compound  symmetry  case  method  result
B2Ga5InP8  R3m  -  PBEsol  E_form -0.17 eV per atom
B3Al5As3Bi5  R3m  on the lattice of B3Al5As3Sb5  r2SCAN  density of states N(E) averaged over approximately EF ± 0.4 eV 0.104 states/eV per atom